Q: What does r²SCAN+rVV10 give for Hf(NEtMe)4 adsorbed on hydroxylated bixbyite Y2O3(111), with 3.1 bridging OH per nm² (coverage 0.52 per nm², reacted: HfC12H33N4 (with H from the surface, on O and Y)) (remark: not checked against measurements; other products may be lower)?
A: The reaction energy for chemisorption from the gas, with reaction at the surface (negative = exothermic) is -2.33 eV.

Task: estimate the LAK on r²SCAN geometries result for an O atom (bonded to 3 In and 1 Zn at 2.02 to 2.28 Å) in amorphous indium gallium zinc oxide with an atomic ratio of In:Ga:Zn = 2:2:1 (defect-free, melt-quenched sample 7) (remark: such values missed their lab check; a learned potential made the glass).
Answer: ¹⁷O quadrupolar coupling constant C_Q -1.91 MHz

Q: What does r²SCAN ΔSCF on r²SCAN+rVV10 geometries give for a C atom (in C5H9N2, which has no bond to the surface; bonded to 3 H and N; one of 2 alike) of reacted 1,3-dimethylimidazol-2-ylidene (turned into C5H9N2 (with H from the slab, with no bond to the surface)) on OH-terminated α-cristobalite SiO₂(101) bearing 4.9 single Si–OH groups per square nanometer (coverage 0.61 × 10¹⁴ cm⁻²) (remark: its lab check passed, but had no case like this; other products may be lower)?
A: The EB(C 1s) (adsorbate-free surface E_vac = 0, calibrated to one experimental line) is 292.46 eV.

Task: estimate the PBE0-D4//rev-vdW-DF2 result for solid CH3NOSi (SMILES O=C=N[SiH3]) (molecular crystal, space group Pnma, 4 formula units per primitive cell) (remark: the same calculation in rev-vdW-DF2 missed its lab check on differences between like compounds).
Answer: vibrationless sublimation energy Δ_subE at 0 K 46.6 kJ/mol, solid-to-gas enthalpy change at 298 K 40.5 kJ/mol and D4 London dispersion contribution to the sublimation energy (no vibrations) 42.0 kJ/mol

Q: What does HSE06 give for wz-Al₀.₈₃Sc₀.₁₇N with a cation-site Gd concentration of 16.7% (stress-free, Al₃₂Sc₈Gd₈N₄₈ SQS supercell, one configuration) (remark: this method missed its lab check; 4f levels left out)?
A: The calculated band-gap energy (counting any defect levels) is 4.11 eV.

Q: What does harmonic transition-state theory on optB88-vdW//rev-vdW-DF2 give for the dissociation step *MoO₂(C₂H₅)Cl → *MoO₂Cl + *C₂H₅ on the (110) facet of Mo (remark: the same calculation in rev-vdW-DF2 missed its lab check on barriers; the barrier may be too low, as DFT didn't follow the whole path; an earlier saddle may be higher)?
A: The log₁₀ of the forward rate constant kf (s⁻¹) at 200 °C is 9.0, the log₁₀ of the forward rate constant kf (s⁻¹) at 300 °C is 9.6, the log₁₀ of the forward rate constant kf (s⁻¹) at 400 °C is 10.1 and the log10(k_rev/s⁻¹) at 300 °C, per site at unit coverages is 6.9.

Q: What does B2GP-PLYP-D3(BJ)//ωB97X-D3(BJ) give for the gas-phase dissociative electron attachment e⁻ + MoCp(allyl)(CO)2 → MoCp(CO)2 + allyl⁻ (remark: not checked against measurements)?
A: The thermochemical threshold at 0 K is 3.23 eV.

Q: What does r²SCAN on r²SCAN+rVV10 geometries give for a substrate-free HfO₂ film 6 cation layers thick, cut parallel to the (1̄11) plane of the monoclinic P21/c crystal (without adsorbed species) (remark: not checked against measurements)?
A: The surface energy σ (mean of both faces) is 1.26 J/m2, the energy difference E − Em (m: bulk monoclinic P21/c phase) is 286.0 meV per cation and the absolute difference in E_vac between the top and bottom surfaces is 0.00 eV.

Task: estimate the PBE0-D3(BJ)/SMD//B3LYP-D4 with 12 explicit outer waters result for the solution-phase equilibrium C₂H₆O₇P₂²⁻ + [Sr(H₂O)₉]²⁺ ⇌ [Sr(C₂H₆O₇P₂)(H₂O)₅]⁰ + 4 H₂O (solvent: water) (ligand, in any protonation state: 1-hydroxyethane-1,1-diphosphonate) (remark: the same calculation in ωB97M-V/SMD missed its lab check; the method's mean absolute error on like measurements is 2.2 log units).
Answer: base-10 logarithm of the binding constant K at 25 °C 5.7

Task: estimate the r²SCAN+rVV10 result for Lu- and Ta-codoped o-ZrO₂ (Pca2₁), Lu at 3.12% and Ta at 3.12% of the cation sublattice (0 GPa, one Zr₃₀LuTaO₆₄ quasirandom supercell, spatially uniform +P to −P switching, cross-plane oxygen motion through Pbcm) (remark: not checked against measurements).
Answer: activation barrier for ferroelectric switching 131.1 meV per formula unit, energy of the switched state relative to the initial state, with the dopant sites unchanged 0.0 meV per formula unit and spontaneous polarization Ps (half the switched charge along c) 66.6 μC cm⁻²

Q: What does LDA give for anatase-phase TiO₂ ((112) film, +1% epitaxial strain, C2/c phase, ideal anatase axes, a ≤ b, monodomain, at constant strain and T = 0 K) (remark: the same calculation in r2SCAN+rVV10 missed its lab check)?
A: The smallest principal static dielectric constant εs,min is 27.9, the intermediate principal static dielectric constant is 53.6 and the static relative permittivity εr (maximum principal value) is 57.3.

Q: What does scalar-relativistic r²SCAN give for an isolated pair of neutral Ir and Pb atoms (lowest electronic state found, head-on collision, by centre-of-mass energy) (remark: not checked against measurements; lacks spin-orbit coupling, which matters here)?
A: The turning-point distance for a collision energy of 1 eV is 1.969 Å, the turning-point distance for a collision energy of 3 eV is 1.907 Å, the turning-point distance for a collision energy of 10 eV is 1.767 Å, the turning-point distance for a collision energy of 30 eV is 1.563 Å and the turning-point distance for a collision energy of 100 eV is 1.301 Å.

Task: estimate the HSE06 result for Fe_Al in sapphire (aluminium oxide) (lowest-energy configuration for each charge state) (remark: the supercell may bias an open shell's anisotropy; not checked against measurements).
Answer: ΔE^f (q = +1, EF = Ev, hydrostatic, ΔV/V0 = -1.5%) 13 meV, ΔE^f (q = +1, EF = Ev, hydrostatic, ΔV/V0 = +1.5%) -12 meV, change in defect formation energy at -2% biaxial strain in the (001) plane for charge state +1, with the Fermi level at the VBM 70 meV, change in defect formation energy at +2% biaxial strain in the (001) plane for charge state +1, with the Fermi level at the VBM 131 meV, formation energy at -1% strain under [100] uniaxial stress relative to the unstrained crystal, charge state +1, energetically most favourable orientation, Fermi level at the valence band maximum 2 meV and formation energy at +1% strain under [100] uniaxial stress relative to the unstrained crystal, charge state +1, energetically most favourable orientation, Fermi level at the valence band maximum 17 meV

Task: estimate the r²SCAN+rVV10 result for HNMe2 adsorbed on bare wurtzite ZnO(10-10) (intact molecule, surface coverage 0.75 nm^-2).
Answer: Bader charge on the adsorbate (net, positive for electron loss) 0.12 e and vacuum-level change caused by the adsorbate -0.70 eV

Task: estimate the r²SCAN+rVV10 result for tetragonal-phase (P4mm) BaTiO₃(001) with RuO₂-terminated SrRuO₃(001) top and bottom contacts shorted together (13 cation planes thick, ending in BaO, cubic perovskite SrRuO3 strained to fit the film, abrupt single-domain model, planes counted from the interface that the polarization points away from) (remark: not checked against measurements).
Answer: out-of-plane component of the cation–anion relative polar displacement for cation layer 1 0.01 Å, out-of-plane component of the cation–anion relative polar displacement for cation layer 2 0.05 Å, out-of-plane component of the cation–anion relative polar displacement for cation layer 3 0.05 Å, out-of-plane component of the cation–anion relative polar displacement for cation layer 4 0.06 Å, out-of-plane component of the cation–anion relative polar displacement for cation layer 5 0.04 Å and out-of-plane component of the cation–anion relative polar displacement for cation layer 6 0.06 Å

Q: What does HSE06 give for Si_N in wurtzite aluminum nitride [P6₃mc, #186] (lowest-energy configuration for each charge state) (remark: not checked against measurements)?
A: The Ω_rel for q = -1 with EF at the valence-band maximum is 19.7 Å^3, the relaxation volume at charge -1, Fermi level at the bottom of the conduction band is 12.7 Å^3, the biaxial strain coefficient of the formation energy ((001) plane, tensile strain positive) in charge state -1, Fermi energy at the valence-band maximum is -499 meV/% and the strain derivative of the defect formation energy under uniaxial tension along [100], charge state -1, Fermi level at the VBM is -177 meV/%.